Relaxed structures from a DFT study of the aqueous cleavage of the Hf-N bond of Hf(OH)3-NHHf(OH)3 (a cluster model of the oxidised surface of a nitride of Hf) by H2O2 (keeping its O-O bond); 3 further explicit waters

They can include metastable forms and fragments. Learned potentials proposed many of the starting structures.

An intermediate (15 H, 2 Hf, 1 N and 11 O atoms, singlet), relaxed in B3LYP-D4 in a continuum of water:
29
pbc="F F F"
O -3.572 0.459 0.319
Hf -1.802 1.362 0.64
O -2.024 1.366 2.644
O -1.258 1.16 -1.561
N -0.588 -0.576 0.597
Hf 1.522 -0.922 -0.194
O 3.16 -1.929 -0.866
O 1.265 -2.832 1.149
O 1.068 0.158 -1.944
O 2.346 0.876 0.453
O 2.336 -0.151 1.536
O -2.336 3.261 0.147
O 0.302 -2.455 -1.516
O 0.258 2.294 0.905
H -4.061 0.397 -0.512
H -1.409 1.745 3.286
H -1.383 1.945 -2.113
H -0.6 -0.882 1.576
H -0.332 0.772 -1.781
H 3.182 -2.745 -1.383
H 1.624 0.935 -2.098
H 0.893 -2.721 2.04
H 0.386 3.215 0.634
H 2.092 -3.326 1.27
H -1.845 3.888 -0.4
H 0.309 -3.38 -1.223
H 0.542 -2.471 -2.457
H 1.134 1.794 0.733
H -1.208 -1.238 0.12

An intermediate (15 H, 2 Hf, 1 N and 11 O atoms, singlet), relaxed in B3LYP-D4 in a continuum of water:
29
pbc="F F F"
O -1.286 1.146 1.455
Hf -1.699 0.998 -0.619
O -2.007 -1.021 -0.846
O -3.637 1.484 -0.213
N 0.526 0.395 -0.669
Hf 1.745 -0.977 0.677
O 2.347 -1.965 -1.347
O 3.584 -0.19 0.257
O 2.343 -2.646 1.677
O 1.689 0.388 2.238
O 0.428 -0.372 2.35
O -1.756 1.52 -2.576
O -0.004 -2.346 0.083
O -0.946 3.198 -0.46
H -1.903 1.552 2.077
H -2.891 -1.412 -0.814
H -4.051 1.441 0.66
H 0.666 0.058 -1.628
H 1.983 -2.845 -1.533
H 3.297 -2.009 -1.547
H 1.847 -3.464 1.808
H -0.332 0.311 2.021
H -1.224 3.855 -1.118
H 3.93 0.512 0.825
H -1.599 2.367 -3.012
H -0.847 -1.898 -0.262
H -0.274 -2.996 0.75
H -0.974 3.639 0.405
H 1.046 1.28 -0.641

An intermediate (15 H, 2 Hf, 1 N and 11 O atoms, singlet), relaxed in B3LYP-D4 in a continuum of water:
29
pbc="F F F"
O -0.415 -1.285 2.643
Hf 0.508 -1.776 0.919
O 1.755 -1.955 -0.944
O 1.539 -3.343 1.594
N 1.166 0.276 0.556
Hf 0.292 1.597 -1.205
O -0.56 2.466 -2.832
O 1.371 0.145 -2.274
O 1.684 3.008 -0.912
O -2.743 0.454 -1.113
O -1.488 -0.038 -1.633
O -1.173 2.09 0.146
O -1.119 -2.199 -0.213
O -1.217 1.316 2.823
H -0.233 -1.637 3.526
H 1.63 -1.162 -1.6
H 2.472 -3.532 1.42
H 2.177 0.295 0.381
H -1.291 2.087 -3.337
H 1.231 0.08 -3.229
H 1.615 3.756 -0.303
H 1.027 0.84 1.4
H -1.367 -0.908 -1.128
H -1.18 1.846 1.099
H -2.386 1.169 -0.498
H -1.951 -2.497 0.183
H 1.743 -2.783 -1.448
H -2.116 1.336 3.184
H -0.97 0.356 2.796

An intermediate (15 H, 2 Hf, 1 N and 11 O atoms, singlet), relaxed in B3LYP-D4 in a continuum of water:
29
pbc="F F F"
O -0.763 -1.112 2.726
Hf 0.183 -1.536 1.009
O 1.196 -1.751 -1.027
O 1.799 -2.419 1.807
N 0.957 0.523 0.782
Hf 0.36 2.114 -0.829
O -0.411 3.268 -2.316
O 1.003 0.557 -2.072
O 2.068 3.141 -0.605
O -2.786 1.564 -0.272
O -1.731 0.976 -1.063
O -0.812 2.948 0.68
O -1.511 -1.375 -0.183
O -0.426 -3.761 0.749
H -1.631 -0.692 2.803
H 2.132 -2.001 -0.997
H 2.268 -3.245 1.637
H 1.966 0.43 0.615
H -1.248 3.099 -2.769
H 0.865 0.626 -3.027
H 2.203 3.924 -0.054
H 0.888 1.001 1.685
H -1.677 -0.002 -0.715
H -0.628 2.822 1.621
H -2.232 2.192 0.287
H -1.749 -2.008 -0.875
H 1.146 -0.861 -1.544
H -0.073 -4.428 1.359
H -1.355 -3.994 0.587
